DFT results

Task: estimate the PBEsol result for RbMgH2F in P4/mmm.
Answer: hole mass (harmonic mean over directions) 0.608 m_e, shear modulus (Hill average) 35.67 GPa, Young's modulus (Hill average) 84.68 GPa, elastic constant C11 70.93 GPa and elastic constant C12 25.34 GPa

Q: What does r²SCAN+D3(BJ) give for ordered VI0.25Br1.75 in P3m1 (remark: not the ground state)?
A: The hole mass (harmonic mean over directions) is 3.012 m_e, the highest zone-centre vibration of the computed cell is 250.6 cm⁻¹, the largest spin moment on one atom is 2.723 μB and the energy of mixing from VI2 and VBr2 in the P-3m1 structure is 6.694 meV/atom.

Q: What does PBEsol give for the strontium tin telluride Sr4SnTe5 in I4/mmm?
A: The hole mass (harmonic mean over directions) is 0.140 m_e.

Task: estimate the AM05 result for Rb2HfCl4Br2 in I4/mmm (remark: doubtful).
Answer: hole mass (harmonic mean over directions) 1.412 m_e

Task: estimate the r²SCAN+D3(BJ)-ATM result for ordered Mg0.25Cd0.75S0.75Se0.25 in Pm.
Answer: hole mass (harmonic mean over directions) 0.451 m_e

Q: What does SG4 give for ordered Mg0.8Zn0.2O in C2/m?
A: The hole mass (harmonic mean over directions) is 1.215 m_e.

Task: estimate the rVV10 result for ordered VI1.25Br0.75 in Cm (remark: not the ground state; doubtful).
Answer: hole mass (harmonic mean over directions) 2.964 m_e

Q: What does r²SCAN+D3(BJ) give for BeCuAgSiS4 in I-4?
A: The hole mass (harmonic mean over directions) is 0.603 m_e and the highest zone-centre vibration of the computed cell is 576.7 cm⁻¹.

Q: What does r2SCAN give for BaSr5Se3Te3 in Cm?
A: The hole mass (harmonic mean over directions) is 0.456 m_e, the highest zone-centre vibration of the computed cell is 151.3 cm⁻¹ and the energy of mixing from Ba2SeTe and Sr2SeTe in the R-3m structure is 7.757 meV/atom.

Task: estimate the SCAN+rVV10 result for BeCdSSe in Pmc21.
Answer: hole mass (harmonic mean over directions) 0.463 m_e

Q: What does r2SCAN give for Rb2HfBr6 in I4/m (remark: doubtful)?
A: The hole mass (harmonic mean over directions) is 1.548 m_e.

Q: What does PBEsol give for MgInBr2Cl in P4/mmm?
A: The hole mass (harmonic mean over directions) is 0.512 m_e, the shear modulus (Hill average) is 17.70 GPa, the Young's modulus (Hill average) is 45.10 GPa, the elastic constant C11 is 58.97 GPa and the elastic constant C12 is 17.15 GPa.

Task: estimate the r2SCAN result for the calcium indium aluminum telluride CaInAlTe4 in P4/nbm.
Answer: hole mass (harmonic mean over directions) 0.531 m_e and highest zone-centre vibration of the computed cell 329.6 cm⁻¹

Task: estimate the r2SCAN result for ordered Mg0.25Hg0.25Zn0.5Se in I-42m.
Answer: hole mass (harmonic mean over directions) 0.312 m_e

Q: What does SG4 give for ordered CaMg0.5Cd0.5O2 in Cmmm (remark: doubtful)?
A: The hole mass (harmonic mean over directions) is 0.852 m_e.

Q: What does PBEsol give for the cesium strontium mercury chloride Cs2SrHgCl6 in Fm-3m (remark: doubtful: two programs disagree under PBEsol)?
A: The hole mass (harmonic mean over directions) is 0.849 m_e.